Calculations on TiSi5C6 (P3m1) with DFT (PBEsol) (remark: without LO-TO splitting) yield a highest optical phonon frequency at Γ of 900 cm-1.
Calculations on SrCO3 (R3m) (+2% uniaxial strain along [1-100], other dimensions held) with r2SCAN+D3(BJ)-ATM yield a low-frequency dielectric constant of 8.2. In experiments on unstrained SrCO3 (Pnma), the static permittivity is 8.85.
With r2SCAN+D3(BJ), we obtain for Sc3RhZn2 (P4/mmm) a density of electronic states g(E) within roughly 0.4 eV on either side of the Fermi level of 0.612 states/eV per atom.
Calculations on Na2CdI4 (I-42m) with B3LYP+SOC yield a volume of 51.8 Å^3/atom.